Simulation summary

P-site Cl (ClP) in zinc-blende GaP in F-43m (charge 0, atom: P with 4 Ga at 2.37 to 2.66 Å, 3.7 Å from the defect) was studied in r2SCAN ΔSCF (remark: such values missed their lab check, which had only other elements; one k-point can split like atoms by about 0.3 eV), where its P 2p core-level shift relative to the perfect crystal equals -0.13 eV, its initial-state term of ΔEB(P 2p) (defective minus perfect crystal) equals -0.01 eV and its screening contribution to the P 2p binding-energy shift with respect to the pristine crystal equals -0.12 eV.
The Sn-H pair (Sn_In–Hᵢ) in ZB InP (charge 0, atom: P with 1 H at 1.44 Å, 3 In at 2.55 Å and 1 Sn at 3.11 Å, 1.4 Å from the defect) was studied in HSE06 ΔSCF on r2SCAN geometries (remark: such values missed their lab check, which had only other elements; one k-point can split like atoms by about 0.3 eV), where its P 2p core-level shift relative to the perfect crystal equals 0.26 eV.